First-principles data

We ran r2SCAN+rVV10//rev-vdW-DF2 on the reaction RhF6* + Si* → RhF5* + SiF* on Rh(111) precovered with 9.9 Si per nm² (1.01 nm² cell) (remark: the same calculation in rev-vdW-DF2 missed its lab check on clean surfaces' barriers; the surface itself rearranges; only an estimate, as no saddle converged; the slab's lower magnetic state isn't used) and found that its difference in gas-referenced transition-state energy between the covered and clean surfaces (covered − clean) is -2.18 eV.
We ran optB86b-vdW on r2SCAN geometries on yttrium substituting for titanium in Ti2N (P4_2/mnm, #136) (remark: not checked against measurements) and found that its dissolution energy of Y with elemental bulk Y and Ti as reference states is 1.88 eV.